{"formula": "Ga2AuMg5", "sg": "Pbam", "xc": "r2SCAN", "electron occupation of the 5d subshell per gold atom": 9.8, "mean energy of the filled gold 5d states measured from the Fermi level [eV]": -5.25, "electron occupation of the 4s subshell per gallium atom": 1.7, "mean energy of the filled gallium 4s states measured from the Fermi level [eV]": -6.10, "electron occupation of the 4p subshell per gallium atom": 3.3, "mean energy of the filled gallium 4p states measured from the Fermi level [eV]": -2.57}
{"formula": "BaY2Si2S8", "sg": "Cc", "xc": "r2SCAN", "hole effective mass at 13° from [10−1] [m₀]": 4.2, "effective mass of holes in the b direction [m₀]": 5.5, "hole effective mass at 13° from [101] [m₀]": 11}
{"formula": "CrMoW2V", "sg": "P2_1/m", "xc": "r2SCAN", "DOS at EF [per eV per atom]": 0.46}
{"formula": "GaTi6P2", "sg": "P-62m", "xc": "r2SCAN", "reflectance (λ = 450 nm) [%]": 49, "reflectance (λ = 550 nm) [%]": 48, "reflectance (λ = 633 nm) [%]": 62, "reflectance (λ = 650 nm) [%]": 62}
{"formula": "La2SiTe", "sg": "P6_3/mmc", "xc": "r2SCAN+rVV10", "reflectance (λ = 450 nm) [%]": 37, "reflectance (λ = 550 nm) [%]": 28, "reflectance (λ = 633 nm) [%]": 31, "reflectance (λ = 650 nm) [%]": 32}
{"formula": "IrPrP", "sg": "I4_1md", "xc": "r2SCAN", "ε″ (interband, 0.5 eV)": 39, "ε″ (interband, 0.75 eV)": 21, "ε″ (interband, 1 eV)": 25, "ε″ (interband, 1.25 eV)": 24, "ε″ (interband, 1.5 eV)": 20, "ε″ (interband, 2 eV)": 17}
{"formula": "Cu2BaH4", "sg": "Cc", "xc": "r2SCAN", "E_above_hull [meV/atom]": 48, "atomisation energy per atom [eV/atom]": 2.99, "density [g/cm3]": 5.00}
{"formula": "MoFe3Pt4", "sg": "Pmma", "xc": "r2SCAN", "average QTAIM charge of Mo [e]": 1.02, "average QTAIM charge of Fe [e]": 0.74, "average QTAIM charge of Pt [e]": -0.81}
{"formula": "CuNi6Ti", "sg": "P4/mmm", "xc": "r2SCAN", "modulus of rigidity [GPa]": 93.4, "Young's modulus [GPa]": 244, "Poisson ratio (ν)": 0.30, "density [g/cm3]": 8.70, "K [GPa]": 208, "universal anisotropy factor AU": 0.96}
{"formula": "InRb6P3", "sg": "P1", "xc": "r2SCAN+rVV10", "volume [Å3/atom]": 36}
{"formula": "BiLi5O5", "sg": "C2/m", "xc": "r2SCAN", "second-order elastic constant C46 [GPa]": 7.7}
{"formula": "Pd3Ge4", "sg": "R-3m", "xc": "r2SCAN", "electron occupation of the 4d subshell per palladium atom": 9.2, "mean energy of the filled palladium 4d states measured from the Fermi level [eV]": -3.96, "electron occupation of the 4s subshell per germanium atom": 1.5, "mean energy of the filled germanium 4s states measured from the Fermi level [eV]": -8.60, "electron occupation of the 4p subshell per germanium atom": 2.5, "mean energy of the filled germanium 4p states measured from the Fermi level [eV]": -3.69}